First-principles data

A film with its surfaces parallel to the (001) planes of CoNi$_{2}$ (slab thickness of about 10 Å) was studied in HSE06, where its electron work function equals 4.5 eV.
a (100)-oriented Sc$_{2}$Co$_{2}$Si surface (#71) (5.6 Å thick film) was studied in LDA, where its electron work function equals 3.9 eV.
a (100)-oriented MgIrZn$_{2}$ surface (#139) (5.7 Å thick film) was studied in r2SCAN, where its electron work function equals 4.4 eV.
a (11$\bar{2}$0)-oriented Ag$_{6}$InAl surface (#148) (11.5 Å thick film) was studied in LDA, where its electron work function equals 4.5 eV.
Within r2SCAN+D3(BJ), a (100)-oriented SrAg$_{2}$GaS$_{4}$ surface (#121) (10.1 Å thick film) is found to have an electron work function of 6.2 eV.
Within HISS, a (11$\bar{2}$0)-oriented La$_{4}$Zn$_{3}$Ga surface (#166) (10.4 Å thick film) is found to have an electron work function of 2.9 eV.
Within LDA, the (100) surface of ZrTiSn (I4/mmm) (7.9 Å film) is found to have an electron work function of 3.7 eV.
a (010)-oriented Ti$_{3}$Ir$_{2}$NiInAl$_{2}$ surface (#38) (6.2 Å thick film) was studied in PBEsol, where its electron work function equals 4.4 eV.
a (10$\bar{1}$0)-oriented Nb$_{2}$FeGa$_{3}$ surface (#194) (4.4 Å thick film) was studied in HSE06, where its electron work function equals 4.0 eV.
Within r2SCAN, a (11$\bar{2}$0)-oriented Co$_{3}$PtPd surface (#160) (9.2 Å thick film) is found to have an electron work function of 4.6 eV.
Within HSE06, a (311)-oriented L12 NbRu$_{3}$ surface (#221) (3.5 Å thick film) is found to have an electron work function of 4.1 eV.
The (110) surface of MoAs2 (C2/m) (6.1 Å film) was studied in WC, where its electron work function equals 4.8 eV.
Within MS0, the (100) surface of ThAu2Si2 (I4/mmm) (6.5 Å film) is found to have an electron work function of 4.4 eV.
Br substituting for Se in a sheet of CdPSe2S (1 in 12) was studied in N12 (remark: doubtful), where its electron work function equals 5.1 eV.
a (100)-oriented SmRu$_{2}$Si$_{2}$ surface (#139) (4.2 Å thick film) was studied in r2SCAN, where its electron work function equals 4.0 eV.
A film with its surfaces parallel to the (11$\bar{2}$0) planes of Ti$_{2}$GaN (approximately 9 Å thick, indexed in the unit cell of the ordered structure) was studied in HSE06, where its electron work function equals 3.2 eV.
a (001)-oriented K2NiF4-type K$_{2}$CoF$_{4}$ surface (6.5 Å thick film) was studied in PBEsol, where its electron work function equals 2.6 eV.
Within HSE06, a (100)-oriented Sc$_{2}$Pd$_{2}$Ag surface (#127) (3.7 Å thick film) is found to have an electron work function of 3.8 eV.
Within r2SCAN, a (001)-oriented HfPd$_{4}$Au$_{4}$ surface (#139) (7.8 Å thick film) is found to have an electron work function of 4.6 eV.
a (100)-oriented rutile-type IrO$_{2}$ surface (6.7 Å thick film) was studied in LDA, where its electron work function equals 6.5 eV.
The (11-20) surface of NbInS2 (P-6m2) (6.6 Å film) was studied in HSE06, where its electron work function equals 4.3 eV.
a (110)-oriented Sc$_{2}$IrCo surface (#225) (11.1 Å thick film) was studied in optB88-vdW (remark: doubtful), where its electron work function equals 3.6 eV.
The (100) surface of Ge3C (Imm2) (9.3 Å film) was studied in AM05, where its electron work function equals 4.6 eV.
A (100) film of Ti2NbC (about 10 Å thick (on the ordered crystal's own axes), with Cr for the outermost Ti) was studied in PBEsol, where its electron work function equals 4.6 eV.
A neutral As-on-Se antisite defect (next to 3 As and 3 Bi) in a sheet of BiAsSe$_{3}$ (simulation box of 45 atoms) was studied in WC (remark: doubtful), where its electron work function equals 5.5 eV.
a (100)-oriented BaPdCuSb$_{2}$ surface (#129) (4.7 Å thick film) was studied in HSE06, where its electron work function equals 3.5 eV.
a (001)-oriented LaPb surface (#141) (22.1 Å thick film) was studied in HSE06, where its electron work function equals 2.9 eV.
a (010)-oriented La$_{2}$CoAg surface (#11) (11.1 Å thick film) was studied in mBEEF, where its electron work function equals 2.7 eV.
a (010)-oriented Ga$_{3}$NAsSb surface (#44) (3.9 Å thick film) was studied in LDA (remark: doubtful), where its electron work function equals 4.3 eV.
A 2D sheet of PtPd$_{3}$Se$_{8}$ (#12) (2 layers thick) was studied in r2SCAN+D3(BJ), where its electron work function equals 5.1 eV.
Within r2SCAN+SOC, a (100)-oriented LaNb$_{2}$Al$_{4}$ surface (#139) (7.0 Å thick film) is found to have an electron work function of 4.3 eV.
a (110)-oriented Ta$_{3}$Mo surface (#225) (6.9 Å thick film) was studied in PBEsol, where its electron work function equals 4.8 eV.